monoclinic Zn4Mg4Te5Se3 [Pm] by DFT (PBEsol) (remark: doubtful: it includes the strain energy of another functional's geometry) → ΔE_mix vs. P3m1 MgZnSe2 and P3m1 MgZnTe2 31.08 meV/atom
orthorhombic CuSrO2, P(O) defect (3-fold site), 6.25% P-doped by DFT (LDA) → electronic density of states near the Fermi level (within about 0.4 eV) 0.234 states/eV per atom